DFT results

| formula | symmetry | system | method | remark | result |
|---|---|---|---|---|---|
| Si | - | Al<sub>Si</sub>-C<sub>Si</sub> complex, charge -1, C3v symmetry, local vibrational mode: the highest of 2, 2-fold degenerate | r²SCAN | - | fraction of the mode's kinetic energy localized on the defect's C atom 0.81; fraction of the mode's kinetic energy on a Si atom 1.97 Å from the defect's C atom (largest fraction among 3 such atoms) 0.06; fraction of the mode's kinetic energy on a Si atom 1.97 Å from the defect's C atom (2nd largest fraction among 3 such atoms) 0.06; 3rd highest kinetic energy distribution (KED) fraction among the 3 silicon atoms 1.97 Å from the defect's carbon 0.06 |
| GaN | - | F<sub>i</sub>, charge -1, C3v symmetry, local vibrational mode: the 2nd highest of 4 found about its light atoms, mostly of atoms other than the defect's F, 2-fold degenerate | r²SCAN | further local modes may be missing | mode kinetic energy fraction on N at 2.31 Å from the defect F atom (higher value of 2 such neighbors) 0.29; mode kinetic energy fraction on N at 2.31 Å from the defect F atom (lower value of 2 such neighbors) 0.28; fraction of the mode's kinetic energy on one N atom 2.30 Å from the defect F atom 0.23; fraction of the mode's kinetic energy localized on the defect's F atom 0.09 |
| alpha-Al<sub>2</sub>O<sub>3</sub> | R-3c, #167 | C<sub>Al</sub>-C<sub>Al</sub> complex, charge -4, C1 symmetry, local vibrational mode: the 4th highest of 5, shared by the defect's C and C | r²SCAN | - | fraction of the mode's kinetic energy on the other of the two defect C atoms 0.33; kinetic energy distribution (KED) fraction for one of the two C atoms in the defect 0.25; fraction of the mode's kinetic energy on one O atom 1.36 Å from the defect C atom 0.15; fraction of the mode's kinetic energy on one O atom 1.44 Å from the defect C atom 0.10; fraction of the mode's kinetic energy on one O atom 1.31 Å from the defect C atom 0.09; fraction of the mode's kinetic energy on one Al atom 1.90 Å from the defect C atom 0.04 |
| molybdenite (MoS<sub>2</sub>) | P6<sub>3</sub>/mmc, #194 | C<sub>S</sub>-Ti<sub>Mo</sub> complex, 2H polytype, at the measured lattice, charge -1, Cs symmetry, local vibrational mode: the 3rd highest of 3 | r²SCAN | may lie within the host's longitudinal optical band | fraction of the mode's kinetic energy localized on the defect's C atom 0.56; mode KE fraction on one Ti (2.04 Å from defect C) 0.15; mode KE fraction on one Mo (2.00 Å from defect C) 0.07; mode KE fraction on one Mo (2.01 Å from defect C) 0.07; fraction of the mode's kinetic energy on one S atom 2.07 Å from the defect C atom 0.02; polar angle θ of the displacement relative to c (defect C) 9 ° |
| bixbyite In<sub>2</sub>O<sub>3</sub> | Ia-3, #206 | Mo<sub>In</sub>-O<sub>i</sub> complex, charge +3, C1 symmetry, local vibrational mode: the only one found about its light atoms, mainly a stretch of O-O | r²SCAN | the defect has a further local mode, which wasn't calculated | mode kinetic energy fraction on O at 1.45 Å from the defect's O 0.50; fraction of the mode's kinetic energy localized on the defect's O atom 0.48; tilt of the defect O atom's oscillation direction away from ⟨110⟩ 9 ° |
| sinoite (Si<sub>2</sub>N<sub>2</sub>O) | - | N<sub>O</sub>-N<sub>O</sub> complex, charge +2, C1 but nearly Cs symmetry, local vibrational mode: the 2nd highest of 2, in a phonon gap | r²SCAN | - | fraction of the mode's kinetic energy on the other of the two defect N atoms 0.50; kinetic energy distribution (KED) fraction for one of the two N atoms in the defect 0.37 |
| alpha-quartz SiO2 | P3221 | P on Si's site next to S on O's site, charge -1, C1 symmetry, local vibrational mode: the 2nd highest of 2 found about its light atoms, mostly of atoms other than the defect's P, in a phonon gap | r²SCAN | further local modes may be missing | fraction of the mode's kinetic energy on one O atom 1.67 Å from the defect P atom 0.49; kinetic energy fraction of the mode localized on a Si atom near the defect 0.32; fraction of the mode's kinetic energy on one O atom 1.64 Å from the defect P atom 0.05; fraction of the mode's kinetic energy on one O atom 1.65 Å from the defect P atom 0.03 |
| m-HfO<sub>2</sub> | - | N<sub>i</sub>-N<sub>i</sub> complex, charge +4, Ci symmetry, local vibrational mode: the 5th highest of 5, shared by the defect's N and N | r²SCAN | may lie within the host's longitudinal optical band | fraction of the mode's kinetic energy on the other of the two defect N atoms 0.41; kinetic energy distribution (KED) fraction for one of the two N atoms in the defect 0.41; mode kinetic energy fraction on O at 1.42 Å from the defect N atom (higher value of 2 such neighbors) 0.04; mode kinetic energy fraction on O at 1.42 Å from the defect N atom (lower value of 2 such neighbors) 0.04; mode kinetic energy fraction on O at 1.41 Å from the defect N atom (higher value of 2 such neighbors) 0.04; mode kinetic energy fraction on O at 1.41 Å from the defect N atom (lower value of 2 such neighbors) 0.04 |
| 4H-SiC | P6<sub>3</sub>mc, #186 | C<sub>i</sub>-H<sub>i</sub> complex, 4H polytype, charge +1, Cs symmetry, local vibrational mode: the 3rd highest of 6, a bend or wag of H across its bond to C | r²SCAN | - | fraction of the mode's kinetic energy localized on the defect's H atom 0.82; fraction of the mode's kinetic energy localized on the defect's C atom 0.12; fraction of the mode's kinetic energy on one C atom 1.34 Å from the defect C atom 0.05; polar angle θ of the displacement relative to c (defect H) 49 ° |
| β-Ga<sub>2</sub>O<sub>3</sub> | - | H<sub>i</sub>, charge +1, Cs symmetry, local vibrational mode: the 2nd highest of 3, a bend or wag of H across its bond to O | r²SCAN | - | fraction of the mode's kinetic energy localized on the defect's H atom 0.96; fraction of the mode's kinetic energy on one O atom 1.06 Å from the defect H atom 0.03 |
| baddeleyite (ZrO<sub>2</sub>) | - | C<sub>O</sub>-H<sub>i</sub> complex, charge +1, at a 3-fold site of O, C1 symmetry, local vibrational mode: the highest of 3, mainly a stretch of C-H | r²SCAN | - | fraction of the mode's kinetic energy localized on the defect's H atom 0.93; fraction of the mode's kinetic energy localized on the defect's C atom 0.07 |
| InP | - | Si<sub>In</sub>-V<sub>In</sub> complex, charge -2, Cs symmetry, local vibrational mode: the 3rd highest of 6 found about its light atoms | r²SCAN | further local modes may be missing | fraction of the mode's kinetic energy localized on the defect's Si atom 0.59; kinetic energy fraction of the mode localized on the larger contributor of the 2 P neighbors at 2.34 Å from the defect Si 0.17; lesser of the fractional contributions to the mode kinetic energy from the 2 P neighbours 2.34 Å away from the Si of the defect 0.16; mode KE fraction on one P (2.25 Å from defect Si) 0.03; tilt of the defect Si atom's oscillation direction away from ⟨110⟩ 1 ° |